Crystal  Case  Theory  Remark  Result
amorphous SiO2 with 4.1 OH per nm²  reaction iPrOH → OiPr* + H* (by O-H scission, opening one of the surface's Si-O bonds; iPrOH = isopropanol), 1.45 nm² cell  ωB97M-V//r2SCAN+rVV10 with a CCSD(T) cluster correction  r2SCAN+rVV10 missed its lab check on barriers; a higher saddle may lie on the way; a lower path may exist; one patch of a glass that a learned potential made; the slab has a lower form  energy of the transition state with respect to the separated reactants 0.49 eV
Si-doped antipolar orthorhombic Pbca ZrO2 with 6.25% of the cation sites occupied by Si  on a (111) polar-phase template at -2% epitaxial strain, in its own energetically favored orientation, one Zr30Si2O64 quasirandom configuration  r2SCAN meta-GGA  not checked against measurements; the polar phase is strongly distorted  total energy relative to the ferroelectric orthorhombic (Pca2_1) film 9.3 meV per formula unit
P21/c monoclinic phase of HfO2 with Er dopants at 18.8% of cation sites and charge-neutralizing O vacancies at 4.69% of sites  stress-free, Hf26Er6O61 SQS supercell, one configuration  r2SCAN+rVV10  -  density ρ 9.763 g/cm^3; effective polar-mode frequency 335 cm^-1
CHCHCHCO* → CCHCHCO* + H* on Rh(111)  -  rev-vdW-DF2  this method missed its lab check  energy barrier for the surface reaction from the adsorbed initial state 0.29 eV
interstitial H in amorphous Ga-Zn oxide (Ga:Zn = 1:2)  -  DD-PBE0  a learned potential made the glass; not checked against measurements; some of its traps are shallow in r2SCAN, and may ionise in a larger cell  s.d. over sites of ΔE(hydride → OH next to two trapped electrons) for q = -1 0.28 eV
gaseous SiH2Br2  -  PBE0-D3(BJ)  -  total dipole moment 1.04 D; highest occupied molecular orbital (HOMO) level -8.60 eV; calculated ΔE_HOMO-LUMO 7.78 eV; zero-point energy 50.9 kJ mol⁻¹; standard absolute entropy, 298 K 310 J/(mol K)
Ni_5/W2N(001), tetragonal β-Mo2N prototype, unterminated  most stable configuration found, no reaction with the surface  GGA-PBEsol  the same calculation in r2SCAN+rVV10 missed its lab check; rests on an intact structure that is metastable against reacting with the surface; the surface is metastable, as it has a lower form  energy gain per atom on clustering of isolated adatoms (positive if clustering is favourable) 0.03 eV; energy required to detach a single atom from the cluster onto the bare surface as an isolated adatom 0.24 eV; ΔE per atom relative to bulk metal 0.19 eV; Eb = (E_slab + n E_atom − E_cluster/slab)/n 5.27 eV; ΔE of fission into supported clusters of size 3 and 2 0.56 eV
1H-MoTe2 monolayer, free-standing, with one top-side Te point vacancy and one Ni atom  -  r2SCAN+rVV10  this method missed its lab check  binding energy at the most stable site, relative to the free atom (positive = bound) 4.42 eV; saddle-point energy for passing through, measured from the free-atom limit -3.66 eV; energy at the most stable site relative to bulk Ni 0.43 eV; saddle-point energy for Ni permeation through the sheet, relative to bulk Ni 1.19 eV